First-principles data

In2O3 (amorphous), O atom (bonded to 4 In at 2.11 to 2.23 Å), quenched structure 5, no defects | HSE06 on r2SCAN geometries (remark: such values missed their lab check; a learned potential made the glass) | ¹⁷O quadrupolar coupling constant C_Q -2.76 MHz
InAlP2 (P-4m2) with 1.56% of the P sites occupied by S (3.4×10²⁰ cm⁻³), ordered alloy phase, periodic dopants in the neutral charge state, undoped r2SCAN lattice vectors, spin-orbit effects omitted | TASK on r2SCAN geometries (remark: not checked against measurements; the band is ill-defined at some k-points) | ratio of doped to pristine band group velocity at the Fermi level, with supercell folding corrected for 1 | spectral weight of the unfolded band at the Fermi surface 86 % | contribution of sulfur orbitals to the band on the Fermi surface (FS) 2.3 % | host band weight on the substitution site before doping (at the Fermi surface) 0.7 %
amorphous phase of GeS2, reaction Ge-S + NH3 → Ge-NH2 + H-S of one molecule with one Ge-S bond, one typical bond, r = 2.23 Å, θ(Ge–S–Ge) = 109°, nearest neighbors of attacked Ge: 4 S, of leaving S: 2 Ge | rev-vdW-DF2 on r2SCAN+rVV10 geometries (remark: barely checked against measurements; a learned potential made the glass; probably about 0.2 eV too low, to judge by coupled cluster on molecules; a higher saddle may lie on the way) | saddle-point energy (isolated molecule + pristine glass taken as zero) 0.93 eV | activation barrier ΔE‡ referenced to the molecule's most stable precursor state at the bond 0.81 eV
ordered In0.5Al0.5P (space group P-4m2, #115), Cl_{P}, each chemical potential set to the energy per atom of the pure element | DFT-HSE06 (remark: not checked against measurements) | E_form (EF at midgap) 0.81 eV | stable charge state q at midgap EF 2 e | E_form at the VBM (q = +2) -1.45 eV | E_form at the VBM (q = 0) 1.10 eV
Ta interstitial in a-Ru72B28, inserted into the largest voids, then relaxed, average over sites | PBEsol on r2SCAN geometries (remark: not checked against measurements; a learned potential made the glass) | E_sol vs. bulk Ta -0.17 eV
beta-Ga2O3 (space group C2/m), Be on Ga's site next to F on O's site, charge +1, spin 1/2, on the Ga site with 4 O at a mean 1.84 Å and the O site with 3 Ga at a mean 1.91 Å, about C1 symmetry, nucleus: Ga with 4 O at 1.81 to 1.93 Å, 1.93 Å from the atom with the most spin | r2SCAN on HSE06 geometries (remark: the isotropic part lacks core polarization; in a test radical the isotropic part was over 25% off the all-electron value) | isotropic hf interaction constant a of ⁶⁹Ga -69.1 MHz | Ga-69 dipolar hyperfine constant A_dip (A∥ = A_iso + 2A_dip) -1.43 MHz
interstitial B in the coincidence interface between Ta-terminated WC-type TaN(0001) and Si-terminated NiSi2(111), most stable interstitial site that displaces no host atom, one solute atom per 0.88 nm², matched at 7:12 surface cells, rotated by 10.9°, TaN strained by -1% and -1% | DFT-r2SCAN (remark: not checked against measurements; an idealized interface, with no sites tried inside the TaN) | interstitial segregation energy with respect to bulk NiSi2 (negative if segregation is exothermic) -3.32 eV
the reaction Ti(CH3)2Cp2* + H* → Ti(CH3)2(Cp)* + CpH* on Si/Ti-terminated C54-TiSi2(131) (axes a < b < c) | harmonic transition-state theory on r2SCAN+rVV10//rev-vdW-DF2 (remark: the same calculation in rev-vdW-DF2 missed its lab check on barriers; the path may rise further; only an estimate, as no saddle converged) | common logarithm of the rate constant of the forward reaction in s⁻¹ per site, at 200 °C and unit coverages 7.1 | common logarithm of the rate constant of the forward reaction in s⁻¹ per site, at 300 °C and unit coverages 8.0 | common logarithm of the rate constant of the forward reaction in s⁻¹ per site, at 400 °C and unit coverages 8.6 | log10(k_rev/s⁻¹) at 300 °C, per site at unit coverages -2.6
short-circuited thin-film capacitor of (001)-oriented P4mm KNbO3 contacted by the LaO planes of two LaNiO3(001) electrodes, 17 cation planes thick, ending in NbO2, cubic perovskite LaNiO3 strained to fit the film, started as one domain, polarity named as it started | r2SCAN+rVV10 (remark: not checked against measurements; the film split into two opposed domains, so its polarization and field are only means; sensitive to the k-mesh; carriers spilled into the film in r2SCAN+rVV10, so barriers and fields reflect a pinned band edge, not the interface; rough, as the potential in the film isn't linear) | out-of-plane electric field Ez inside the film (negative if antiparallel to P) -0.1 MV/cm
bilayer of boron phosphide on WSSe (Se-W-S from the bottom) with its upper layer shifted 5/6 of the cell's long diagonal from AbA Ac stacking, sites lettered from the bottom, anions in capitals, strained to a common lattice, AbA Ba is at 1/3 | r2SCAN+rVV10 (remark: not checked against measurements) | relative stacking energy (reference: AbA Ba) 6.84 meV per unit cell | interlayer separation measured between the facing planes of atoms 3.601 Å | electrostatic potential offset between vacuum plateaus (top minus bottom) -604.9 mV
Zn2SnO4 (space group P4122), Sr on Zn's site, on the 4c site with 4 O neighbours at a mean 1.99 Å, in the growth that favours it most, with chemical potentials relative to the elements of -5.67 eV for Sr and -2.18 eV for Zn | r2SCAN with HSE06 band edges + a polaron self-interaction correction (remark: not converged with the cell's size; not checked against measurements) | E_form at the VBM (q = +1) 0.62 eV
V at the coincidence interface of Mo(001) with TiN(001), one solute atom per 0.79 nm², matched at 8:9 surface cells, rotated by 45°, TiN strained by -0.7% and -0.7% | RPBE (remark: the same calculation in r2SCAN missed its lab check; an idealized interface, with no sites tried inside the TiN) | free-surface minus interface segregation energy per solute atom (Rice-Wang, negative = embrittling), with the solute on the TiN fracture surface 3.51 eV